surface-hydroxylated (0001) α-Al₂O₃ (areal density of bridging OH = 15.3 nm⁻²), C atom (in a molecule with no bond to the surface; bonded to 3 H and C; one of 4 alike) of intact adsorbed SiH2(NEt2)2, adsorbed at an areal density of 0.73/nm²
functional: PBEsol ΔSCF on r2SCAN+rVV10 geometries
remark: its lab check passed, but had no case like this
C 1s core ionization energy (relative to the vacuum level of the surface with no adsorbate, calibrated using one experimental peak): 289.22 eV